First-principles data

compound; symmetry; case; method; E_form [eV]
La6RhZn2; P-62m, hexagonal; neutral Rh-on-Zn antisite (RhZn), 27-atom supercell, referenced to the pure elements; MACE-MPA-0 (machine-learned potential); -0.86
Y6VO12; R-3, rhombohedral; neutral missing O atom (Va_O) (next to 4 Y), 38-atom supercell, referenced to the pure elements; DFT (PBEsol); 0.11
HfRh2Zn; Fm-3m; neutral Rh-on-Hf antisite, 32-atom cell, from the pure elements; DFT (PBEsol); 3.05
Mg5RhCu4; P4/mmm; neutral Mg vacancy (site 3 of 3), 40-atom cell, from the pure elements; DFT (r2SCAN); 2.48